Calculated properties

compound & space group & system & method & remark & substitution energy [eV] \\
\hline
atokite (Pd₃Sn) & - & gallium dopant on a tin site, 1 in 8 & r2SCAN & - & 0.25 \\
Cu2CdSiSe4 & Pmn21 & B substituting for Si, 1 in 4 & PBEsol & - & 1.10 \\
As₃GaIn₃Sb & No. 6 & cadmium dopant on an indium site (next to 2 As and 2 Sb), 1 in 12 & SOGGA & - & 0.52 \\
B₄FeMn₃ & No. 6 & platinum dopant on an iron site, 1 in 4 & HSE06 & doubtful: it includes the strain energy of another functional's geometry & 0.40 \\
orthorhombic Cd₂O₄Sn & - & selenium dopant on a cadmium site, 1 in 8 & HSE06 & - & 3.76 \\
Co₂IrRh & No. 119 & iron dopant on a rhodium site, 1 in 9 & r2SCAN & doubtful & -0.15 \\
SC16 AsGa & - & bismuth dopant on an arsenic site, 1 in 16 & SCAN+rVV10 & doubtful: it includes the strain energy of another functional's geometry & 0.96 \\
BBaPd₄ & No. 62 & platinum dopant on a palladium site (11-fold site), 1 in 16 & r2SCAN+SOC & doubtful: it includes the strain energy of another functional's geometry & -0.18 \\
Zr2RuPt3Si4 & P-4m2 & Sc substituting for Zr, 1 in 8 & PBEsol & - & 0.04 \\
Mo₂S₄V & No. 2 & tantalum dopant on a vanadium site, 1 in 4 & TM & doubtful: it includes the strain energy of another functional's geometry & 0.76 \\
As₂CaRb₂Sr & No. 115 & antimony dopant on an arsenic site, 1 in 8 & HSE06 & doubtful: it includes the strain energy of another functional's geometry & 0.11 \\
Ag₂O₃Se & No. 14 & antimony dopant on a selenium site, 1 in 8 & r2SCAN+rVV10 & doubtful: it includes the strain energy of another functional's geometry & -0.16 \\